Simulation summary

| Formula | System | Theory | Remark | Barrier for the wall to step through the defect (easier direction) [eV] | Barrier for the wall to step through the defect (harder direction) [eV] | Highest overall climb for the wall to pass the defect (easier direction) [eV] | Highest overall climb for the wall to pass the defect (harder direction) [eV] | Barrier for the same area of wall without the defect [eV] |
|---|---|---|---|---|---|---|---|---|
| titanium substituted on the hafnium site at the 180° domain wall on (010) in ferroelectric Pca2_1 Hf0.5Zr0.5O2 | with the tetragonal pattern kept and the polar layers in register, cations ordered in planes that alternate along c, charge 0, defect at (0, 0, 0) of the non-polar parent's cell, one defect per 53 Å² of wall, wall moving with oxygen staying in its cation tetrahedron | r2SCAN+rVV10 | not checked against measurements | 0.093 | 0.168 | 0.353 | 0.353 | 0.141 |